{"formula": "MgCdHf2O6", "sg": "Amm2", "xc": "HSE06 hybrid DFT", "remark": "doubtful: it includes the strain energy of another functional's geometry", "mixing energy relative to CdHfO3 and MgHfO3 in the Cmcm structure [meV/atom]": 7.668}